Calculated properties

compound; space group; theory; elastic constant (C44) [GPa]; elastic constant (C55) [GPa]; elastic constant (C66) [GPa]
orthorhombic CaPd2Si; Pnma, #62; r²SCAN; 33.0; 54.0; 41.9